{"formula": "AuPd5Fe4", "sg": "P4/mmm", "xc": "DFT (r2SCAN)", "EFG tensor eigenvalue V_zz for Au [×10²¹ V/m²]": 5.36, "EFG asymmetry parameter η at the Au site": 0.00, "Au quadrupolar coupling constant C_Q (absolute value) [MHz]": 70.9, "highest-frequency Au NQR line [MHz]": 35.5}
{"formula": "ZnSr2", "sg": "Pnma", "xc": "DFT (r2SCAN)", "EFG tensor eigenvalue V_zz for Zn [×10²¹ V/m²]": 1.58, "EFG asymmetry parameter η at the Zn site": 0.54, "Zn quadrupolar coupling constant C_Q (absolute value) [MHz]": 4.67, "highest-frequency Zn NQR line [MHz]": 1.33}
{"formula": "GaPtRuMg", "sg": "Pmmm", "xc": "DFT (r2SCAN)", "EFG tensor eigenvalue V_zz for Pt [×10²¹ V/m²]": 19.4, "EFG asymmetry parameter η at the Pt site": 0.02}
{"formula": "Pt4Fe5", "sg": "I4/mmm", "xc": "DFT (r2SCAN)", "EFG tensor eigenvalue V_zz for Pt [×10²¹ V/m²]": -5.04, "EFG asymmetry parameter η at the Pt site": 0.07}
{"formula": "AuCu4Sr2Sb3", "sg": "P-4m2", "xc": "DFT (r2SCAN)", "EFG tensor eigenvalue V_zz for Au [×10²¹ V/m²]": 23.0, "EFG asymmetry parameter η at the Au site": 0.00}
{"formula": "GaPtRh2Sc4", "sg": "R-3m", "xc": "DFT (r2SCAN)", "EFG tensor eigenvalue V_zz for Pt [×10²¹ V/m²]": -0.55, "EFG asymmetry parameter η at the Pt site": 0.00}
{"formula": "Zn2AuPtBa", "sg": "I4mm", "xc": "DFT (r2SCAN)", "EFG tensor eigenvalue V_zz for Pt [×10²¹ V/m²]": -11.5, "EFG asymmetry parameter η at the Pt site": 0.00}
{"formula": "AuNiBa2As2", "sg": "P-6m2", "xc": "r2SCAN+rVV10", "EFG tensor eigenvalue V_zz for Au [×10²¹ V/m²]": 45.4, "EFG asymmetry parameter η at the Au site": 0.00}
{"formula": "Pt6NiCo5", "sg": "Immm", "xc": "DFT (r2SCAN)", "EFG tensor eigenvalue V_zz for Ni [×10²¹ V/m²]": 0.90, "EFG asymmetry parameter η at the Ni site": 0.77, "Ni quadrupolar coupling constant C_Q (absolute value) [MHz]": 3.53, "highest-frequency Ni NQR line [MHz]": 1.93}
{"formula": "La2IrPdAu", "sg": "P4/nmm", "xc": "DFT (r2SCAN)", "EFG tensor eigenvalue V_zz for Au [×10²¹ V/m²]": -26.0, "EFG asymmetry parameter η at the Au site": 0.00, "Au quadrupolar coupling constant C_Q (absolute value) [MHz]": 343, "highest-frequency Au NQR line [MHz]": 172}
{"formula": "InPtMg6", "sg": "R-3m", "xc": "DFT (r2SCAN)", "EFG tensor eigenvalue V_zz for Pt [×10²¹ V/m²]": 2.37, "EFG asymmetry parameter η at the Pt site": 0.00}
{"formula": "Al3Au2Sr2", "sg": "C2/m", "xc": "DFT (r2SCAN)", "EFG tensor eigenvalue V_zz for Au [×10²¹ V/m²]": -13.1, "EFG asymmetry parameter η at the Au site": 0.76}
{"formula": "GaIr2Y3", "sg": "P4/mmm", "xc": "DFT (r2SCAN)", "EFG tensor eigenvalue V_zz for Ir [×10²¹ V/m²]": -4.98, "EFG asymmetry parameter η at the Ir site": 0.00, "Ir quadrupolar coupling constant C_Q (absolute value) [MHz]": 98.2, "highest-frequency Ir NQR line [MHz]": 49.1}
{"formula": "SnPd2Ba5", "sg": "I4/mcm", "xc": "DFT (r2SCAN)", "EFG tensor eigenvalue V_zz for Pd [×10²¹ V/m²]": -7.22, "EFG asymmetry parameter η at the Pd site": 0.06, "Pd quadrupolar coupling constant C_Q (absolute value) [MHz]": 115, "highest-frequency Pd NQR line [MHz]": 34.6, "EFG tensor eigenvalue V_zz for Sn [×10²¹ V/m²]": -0.74, "EFG asymmetry parameter η at the Sn site": 0.00}
{"formula": "Zn2Au2Mg", "sg": "I4/mmm", "xc": "DFT (r2SCAN)", "EFG tensor eigenvalue V_zz for Au [×10²¹ V/m²]": -34.8, "EFG asymmetry parameter η at the Au site": 0.00}
{"formula": "La5Ni2Bi", "sg": "I4/mcm", "xc": "DFT (r2SCAN)", "EFG tensor eigenvalue V_zz for Ni [×10²¹ V/m²]": 1.10, "EFG asymmetry parameter η at the Ni site": 0.88, "Ni quadrupolar coupling constant C_Q (absolute value) [MHz]": 4.32, "highest-frequency Ni NQR line [MHz]": 2.42, "EFG tensor eigenvalue V_zz for Bi [×10²¹ V/m²]": -2.64, "EFG asymmetry parameter η at the Bi site": 0.00}
{"formula": "Sc4RhPt2Ag", "sg": "R-3m", "xc": "DFT (r2SCAN)", "EFG tensor eigenvalue V_zz for Pt [×10²¹ V/m²]": -1.65, "EFG asymmetry parameter η at the Pt site": 0.00}
{"formula": "Bi2AuPd8", "sg": "C2/m", "xc": "DFT (r2SCAN)", "EFG tensor eigenvalue V_zz for Au [×10²¹ V/m²]": -4.66, "EFG asymmetry parameter η at the Au site": 0.36, "Au quadrupolar coupling constant C_Q (absolute value) [MHz]": 61.7, "highest-frequency Au NQR line [MHz]": 31.5}
{"formula": "Sr4PtZn3", "sg": "Pmm2", "xc": "DFT (r2SCAN)", "EFG tensor eigenvalue V_zz for Pt [×10²¹ V/m²]": 14.1, "EFG asymmetry parameter η at the Pt site": 0.94}
{"formula": "SrIrPdGa2", "sg": "P4/nmm", "xc": "DFT (r2SCAN)", "EFG tensor eigenvalue V_zz for Ir [×10²¹ V/m²]": 25.2, "EFG asymmetry parameter η at the Ir site": 0.00}
{"formula": "Au2YLa", "sg": "P4/mmm", "xc": "DFT (r2SCAN)", "EFG tensor eigenvalue V_zz for Au [×10²¹ V/m²]": -7.00, "EFG asymmetry parameter η at the Au site": 0.00, "Au quadrupolar coupling constant C_Q (absolute value) [MHz]": 92.5, "highest-frequency Au NQR line [MHz]": 46.3}
{"formula": "Pt4BaGe4", "sg": "I4/m", "xc": "DFT (r2SCAN)", "EFG tensor eigenvalue V_zz for Pt [×10²¹ V/m²]": 20.2, "EFG asymmetry parameter η at the Pt site": 0.20}
{"formula": "Hf3IrAl3Ge2", "sg": "P-62m", "xc": "DFT (r2SCAN)", "EFG tensor eigenvalue V_zz for Hf [×10²¹ V/m²]": -10.8, "EFG asymmetry parameter η at the Hf site": 0.86, "Hf quadrupolar coupling constant C_Q (absolute value) [MHz]": 880, "highest-frequency Hf NQR line [MHz]": 174, "EFG tensor eigenvalue V_zz for Ir [×10²¹ V/m²]": -3.44, "EFG asymmetry parameter η at the Ir site": 0.00}
{"formula": "AuYTe2", "sg": "Ima2", "xc": "r2SCAN+rVV10", "EFG tensor eigenvalue V_zz for Au [×10²¹ V/m²]": 20.4, "EFG asymmetry parameter η at the Au site": 0.89, "Au quadrupolar coupling constant C_Q (absolute value) [MHz]": 270, "highest-frequency Au NQR line [MHz]": 152}